First-principles data

Within DFT (PBEsol), scheelite zirconium germanate ((001) biaxial strain, ε = -1%) (remark: doubtful) is found to have a harmonic mean of the directional hole effective masses of 1.444 mₑ.

Within DFT (PBEsol), full-Heusler FeCo₂Ga ((001) biaxial strain, ε = +0.8%) is found to have a density of electronic states g(E) within roughly 0.2 eV on either side of the Fermi level of 0.294 states/eV per atom, a Fermi velocity averaged over the Fermi surface of 5.806 10⁵ m/s, a spin polarisation in the vicinity of the Fermi level of 48.07 %, a maximum site-projected spin moment of 2.726 Bohr magnetons, a strain energy of 0.925 meV atom⁻¹ and a direction-averaged in-plane stress σ_ip (positive for tension) of 1.877 GPa.

Within HSE06 hybrid DFT, Rb₂LaSbTe₃S (space group Pm) is found to have a calculated direct gap E_g,dir of 2.192 eV.

Hf₃Ti₃Ru₄Ir₂ (space group P4/mmm) was studied in r2SCAN+rVV10, where its formation energy from the elements equals -0.8 eV atom⁻¹.

Pt5Cu3 (space group Cmmm) was studied in r2SCAN+rVV10, where its calculated band gap equals 0.0 eV.

W₃Cr₂ (space group P4/mmm) was studied in PET-OMat-S (machine-learned potential), where its formation energy from the elements equals 0.0 eV atom⁻¹.

germanium dioxide (space group C2/m) (uniaxially strained by +0.5% along [001]) was studied in DD-RSH-CAM+SOC, where its calculated direct gap E_g,dir equals 9.433 eV. As measured, unstrained GeO2 (rutile, P42/mnm) has a band gap of 4.68 eV.

Al₅PAs₂Sb₂ (space group I-4m2) (fixed Ga₅PAs₂Sb₂ cell) was studied in rSCAN, where its conduction-band effective mass equals 0.24 mₑ.